{"formula": "sodium lithium sulfate", "sg": "#62", "xc": "DFT-r2SCAN", "formation enthalpy [eV atom⁻¹]": -2.00}
{"formula": "InGeTe", "sg": "#166", "xc": "r²SCAN+rVV10", "formation enthalpy [eV atom⁻¹]": -0.25}
{"formula": "Ni2Ca3Ge3", "sg": "#63", "xc": "DFT-r2SCAN", "formation enthalpy [eV atom⁻¹]": -0.59}
{"formula": "Be3NiCo2", "sg": "#129", "xc": "DFT-r2SCAN", "formation enthalpy [eV atom⁻¹]": -0.29}
{"formula": "AlPmSi", "sg": "#109", "xc": "DFT-r2SCAN", "formation enthalpy [eV atom⁻¹]": -0.74}
{"formula": "CuPO2F2", "sg": "#63", "xc": "r²SCAN+rVV10", "formation enthalpy [eV atom⁻¹]": -2.06}
{"formula": "CdHf2", "sg": "#139", "xc": "DFT-r2SCAN", "formation enthalpy [eV atom⁻¹]": -0.09}
{"formula": "MnNi2Si", "sg": "#225", "xc": "DFT-r2SCAN", "formation enthalpy [eV atom⁻¹]": -0.44}
{"formula": "Pa2Sb3Te", "sg": "#99", "xc": "r²SCAN+rVV10", "formation enthalpy [eV atom⁻¹]": -0.75}
{"formula": "CaIn6P6", "sg": "R-3m", "case": "no spin", "xc": "DFT-r2SCAN", "formation enthalpy [eV atom⁻¹]": -0.49}
{"formula": "KHoTi2O6", "sg": "Pmn21", "xc": "DFT-r2SCAN", "formation enthalpy [eV atom⁻¹]": -3.29}
{"formula": "ScV2Ga4", "sg": "I4/mmm", "xc": "DFT-r2SCAN", "formation enthalpy [eV atom⁻¹]": -0.51}
{"formula": "Na3Dy2B3O9", "sg": "#38", "xc": "DFT-r2SCAN", "formation enthalpy [eV atom⁻¹]": -2.90}
{"formula": "Rb3BrF", "sg": "#156", "xc": "rev-vdW-DF2", "formation enthalpy [eV atom⁻¹]": -1.76}
{"formula": "Sc2PI2", "sg": "P-3m1", "xc": "DFT (LDA)", "formation enthalpy [eV atom⁻¹]": -1.48}
{"formula": "Pd4La3Si4", "sg": "#71", "xc": "DFT-r2SCAN", "formation enthalpy [eV atom⁻¹]": -0.98}
{"formula": "cubic perovskite caesium germanium bromide", "xc": "r²SCAN+rVV10", "formation enthalpy [eV atom⁻¹]": -1.23}
{"formula": "Li4WO5", "sg": "C2/m", "xc": "r²SCAN+U", "formation enthalpy [eV atom⁻¹]": -2.36}
{"formula": "TaLiO2", "sg": "#194", "xc": "DFT-HSE06", "formation enthalpy [eV atom⁻¹]": -2.47}
{"formula": "Cs2GeBrCl3", "sg": "#39", "xc": "r²SCAN+rVV10", "formation enthalpy [eV atom⁻¹]": -1.72}
{"formula": "NiYbGeH", "sg": "#129", "xc": "DFT-PBEsol", "formation enthalpy [eV atom⁻¹]": -0.68}
{"formula": "ternary skutterudite Rh2Ge3S3", "xc": "DFT-r2SCAN", "formation enthalpy [eV atom⁻¹]": -0.61}
{"formula": "Na2Tl2SiTe4", "sg": "Ibam", "xc": "r²SCAN+rVV10", "formation enthalpy [eV atom⁻¹]": -0.51}
{"formula": "ZrRb3F7", "sg": "#127", "xc": "DFT-r2SCAN", "formation enthalpy [eV atom⁻¹]": -3.51}